First-principles data

At the PBE0-D3(BJ) level, gaseous MgCpEt shows a permanent electric dipole moment of 0.72 D, a HOMO energy, E_HOMO of -6.31 eV, a calculated E_gap (HOMO-LUMO) of 5.88 eV, a ZPE of 387.0 kJ/mol, a standard molar entropy S°_m(298 K) of 392 J/(mol K) and a harmonic frequency of the strongest IR band of 802 cm^-1.
According to ωB97X-V, gaseous MoH(BH2O)Cl3 has a net dipole moment of 3.64 D.
According to rev-vdW-DF2, gaseous Cu4(hmds)4 (from the crystal with space group P2/c, 2 formula units per primitive cell) has a permanent electric dipole moment (μ) of 0.00 D, a mean bond length ⟨d(Cu–N)⟩ of 1.913 Å and a mean bridged Cu-Cu distance of 2.641 Å.
At the ωB97M-V without VV10//ωB97X-D3(BJ) level, gaseous Ir(hfac)(cod) (name: (1,5-cyclooctadiene)(hexafluoroacetylacetonato)iridium) shows a net dipole moment of 2.33 D.
At the PBE0-D3(BJ) level, gaseous Ir(dmp)3 (dmp: 3-dimethylaminopropyl) shows a permanent electric dipole moment of 4.90 D, a HOMO energy, E_HOMO of -4.65 eV, a calculated E_gap (HOMO-LUMO) of 4.31 eV, a ZPE of 1338.2 kJ/mol, a standard molar entropy S°_m(298 K) of 626 J/(mol K) and a harmonic frequency of the strongest IR band of 2995 cm^-1.
At the PBE0-D3(BJ) level, gaseous TiCl3(NHEt) shows a permanent electric dipole moment of 3.74 D, a HOMO energy, E_HOMO of -7.95 eV, a calculated E_gap (HOMO-LUMO) of 5.01 eV, a ZPE of 227.0 kJ/mol, a standard molar entropy S°_m(298 K) of 438 J/(mol K) and a harmonic frequency of the strongest IR band of 515 cm^-1.
At the PBE0-D3(BJ) level, gaseous Rh(allyl)(C2H4)2 shows a permanent electric dipole moment of 0.40 D, a HOMO energy, E_HOMO of -5.79 eV, a calculated E_gap (HOMO-LUMO) of 5.14 eV, a ZPE of 471.3 kJ/mol, a standard molar entropy S°_m(298 K) of 408 J/(mol K) and a harmonic frequency of the strongest IR band of 3234 cm^-1.
At the ωB97M-V without VV10//ωB97X-D3(BJ) level, gaseous NiH2 (name: nickel dihydride) (remark: a ground state's spin is unsure) shows a net dipole moment of 1.97 D.
At the scalar-relativistic r2SCAN level, a neutral Tc atom interacting with a neutral Pt atom in vacuum (lowest-energy state found, μ > 0 for Pt(δ+) polarity) shows a dipole moment at a separation of 0.9 Å of -1.34 D, a dipole moment at a separation of 1 Å of -3.59 D, a dipole moment at a separation of 1.1 Å of -3.73 D, a dipole moment at a separation of 1.2 Å of 0.77 D, a dipole moment at a separation of 1.3 Å of 0.92 D and a dipole moment at a separation of 1.4 Å of 1.03 D.
At the rev-vdW-DF2 level, gaseous LiC4H9O, the monomer of Li8(OtBu)8 (from the crystal with space group I-4, 1 formula unit per primitive cell) shows a permanent electric dipole moment (μ) of 5.44 D and a lowest normal-mode frequency (harmonic) of 116 cm^-1.
At the PBE0-D3(BJ) level, gaseous In(vinyl)Cl2 shows a permanent electric dipole moment of 3.72 D, a HOMO energy, E_HOMO of -8.55 eV, a calculated E_gap (HOMO-LUMO) of 6.57 eV, a ZPE of 115.1 kJ/mol, a standard molar entropy S°_m(298 K) of 375 J/(mol K) and a harmonic frequency of the strongest IR band of 369 cm^-1.
According to PBE0-D3(BJ), gaseous SiMe2F2 has a permanent electric dipole moment of 2.39 D, a HOMO energy, E_HOMO of -8.99 eV, a calculated E_gap (HOMO-LUMO) of 8.68 eV, a ZPE of 209.3 kJ/mol, a standard molar entropy S°_m(298 K) of 337 J/(mol K) and a harmonic frequency of the strongest IR band of 945 cm^-1.
At the PBE0-D3(BJ) level, gaseous Al(acac)(CH3)2 (acac: acetylacetonate) shows a molecular dipole of 4.59 D, a HOMO eigenvalue of -6.67 eV, a calculated ΔE_HOMO-LUMO of 4.79 eV, a zero-point energy of 485.5 kJ/mol and a S° at 298 K of 472 J/(mol K).
At the ωB97M-V without VV10//ωB97X-D3(BJ) level, gaseous Se(iPr) (name: isopropylselenium) shows a net dipole moment of 1.72 D.
According to ωB97M-V without VV10//ωB97X-D3(BJ), gaseous Zr(NMe2)(OH)2 (name: (dimethylamido)dihydroxozirconium) has a net dipole moment of 0.68 D.
According to scalar-relativistic r2SCAN, a neutral K atom interacting with a neutral V atom in vacuum (lowest-energy state found, μ > 0 for V(δ+) polarity) has a dipole moment at a separation of 1.8 Å of -3.43 D, a dipole moment at a separation of 2 Å of -5.59 D, a dipole moment at a separation of 2.2 Å of -5.39 D, a dipole moment at a separation of 2.4 Å of -4.99 D and a dipole moment at a separation of 2.6 Å of -5.09 D.
At the scalar-relativistic r2SCAN level, a neutral B atom interacting with a neutral Kr atom in vacuum (lowest-energy state found, μ > 0 for Kr(δ+) polarity) shows a dipole moment at a separation of 0.9 Å of 3.84 D, a dipole moment at a separation of 1 Å of 4.38 D, a dipole moment at a separation of 1.1 Å of 4.85 D, a dipole moment at a separation of 1.2 Å of 5.22 D, a dipole moment at a separation of 1.3 Å of 5.47 D and a dipole moment at a separation of 1.4 Å of 5.57 D.
According to ωB97M-V without VV10//ωB97X-D3(BJ), gaseous MoH6 (name: molybdenum hexahydride) has a net dipole moment of 1.69 D.
At the ωB97M-V without VV10//ωB97X-D3(BJ) level, gaseous MnO2F (name: fluorodioxomanganese) (remark: a ground state's spin is unsure) shows a net dipole moment of 0.38 D.
At the scalar-relativistic r2SCAN level, an isolated pair of neutral Se and Nb atoms (lowest electronic state found, positive if the Nb end is positive) shows a dipole moment at a separation of 0.3 Å of -3.43 D, a dipole moment at a separation of 0.35 Å of 0.97 D, a dipole moment at a separation of 0.4 Å of 0.82 D, a dipole moment at a separation of 0.45 Å of -0.98 D, a dipole moment at a separation of 0.5 Å of -0.79 D and a dipole moment at a separation of 0.6 Å of -1.14 D.
At the ωB97M-V without VV10//ωB97X-D3(BJ) level, gaseous AlMe2(OAc) (name: (acetato)dimethylaluminium) shows a net dipole moment of 2.30 D.
According to PBE0-D3(BJ), gaseous Al(hmds)3 (hmds: bis(trimethylsilyl)amido) has a permanent electric dipole moment of 0.00 D, a HOMO energy, E_HOMO of -6.86 eV, a calculated E_gap (HOMO-LUMO) of 6.51 eV, a ZPE of 1814.7 kJ/mol, a standard molar entropy S°_m(298 K) of 1085 J/(mol K) and a harmonic frequency of the strongest IR band of 936 cm^-1.
According to ωB97M-V without VV10//ωB97X-D3(BJ), gaseous RuH(PF3)2 (name: hydridobis(trifluorophosphine)ruthenium) has a net dipole moment of 3.46 D.
At the ωB97M-V without VV10//ωB97X-D3(BJ) level, gaseous tBuCOOH (name: pivalic acid) shows a net dipole moment of 1.74 D and a mean static electronic polarizability volume α′ of 10.4 Å^3.